Computed values

formula & system & method & remark & result \\
\hline
Al(N(CH3)2)2(CH3) adsorbed on Al-terminated γ-TiAl(110) & - & rev-vdW-DF2 & this method missed its lab check & adsorption energy (negative if bound) -2.65 eV; formation energy (against Al(s), CH4(g), NH3(g) and H2(g)) 1.26 eV \\
Zr(NEtMe)4 adsorbed on β-Si3N4(0001) with 6.0 F and 6.0 NH per nm² & coverage 0.67 per nm², intact & r²SCAN+rVV10 & not checked against measurements & adsorption energy (negative if bound) -0.77 eV \\
EtSH adsorbed on bare monoclinic ZrO2(-111) & adsorbed without dissociation, 0.75/nm² & RPA+rSE@PBEsol//r²SCAN+rVV10 & not checked against measurements & adsorption energy (negative if bound) -1.12 eV \\
NH3 adsorbed on zinc-blende ZnS(110), with one H2S for each top Zn, a third of them split into SH and H & adsorbed without dissociation, 0.82/nm² & r²SCAN+rVV10 & not checked against measurements; the surface is metastable, as it has a lower form; at best metastable, as a reacted form is lower in r2SCAN+rVV10 & adsorption energy (negative if bound) -0.48 eV \\
NH$_3$/Cu(111) & - & rev-vdW-DF2 & this method missed its lab check & adsorption energy (negative if bound) -0.68 eV \\
TiCl4 adsorbed on chlorinated α-Al2O3(0001), with 5.1 terminal Cl and 5.1 bridging OH per nm² & adsorbed without dissociation, 0.73/nm² & HSE06-D3//r²SCAN+rVV10 & not checked against measurements & adsorption energy (negative if bound) -0.37 eV \\
SiMeCl3 adsorbed on bare anatase TiO2(101) & adsorbed without dissociation, 0.86/nm² & RPBE-D3//r²SCAN+rVV10 & not checked against measurements; at best metastable, as a reacted form is lower in r2SCAN+rVV10 & adsorption energy (negative if bound) -0.65 eV \\
ZnEt2 adsorbed on hydroxylated β-Ga2O3(010), with 5.8 terminal OH and 5.8 bridging OH per nm² & coverage 0.73 per nm², intact & HSE06-D3//r²SCAN+rVV10 & not checked against measurements & adsorption energy (negative if bound) -0.92 eV \\
iPrOH adsorbed on Ge(100)-(2×1), with one H on each dimer atom & coverage 0.78 per nm², intact & ωB97M-V//r²SCAN+rVV10 & not checked against measurements & adsorption energy (negative if bound) -0.44 eV \\
HCl adsorbate on the Ni/Si-terminated NiSi(111) facet & - & RPBE//rev-vdW-DF2 & the same calculation in rev-vdW-DF2 missed its lab check & adsorption energy (negative if bound) 0.04 eV \\
SiH2(NEt2)2 adsorbed on Mo(110), with half a layer of O in threefold hollows (2×1) & adsorbed without dissociation, 0.55/nm² & r²SCAN+rVV10 & not checked against measurements; at best metastable, as a reacted form is lower in r2SCAN+rVV10 & adsorption energy (negative if bound) -1.46 eV \\
NH on the (0001) face of low-quartz SiO$_2$ bearing 9.7 geminal silanol groups per nm² & adsorbed without dissociation, 0.70/nm² & rev-vdW-DF2//r²SCAN+rVV10 & the same calculation in r2SCAN+rVV10 missed its lab check; at best metastable, as a reacted form is lower in r2SCAN+rVV10 & adsorption energy (negative if bound) -0.69 eV \\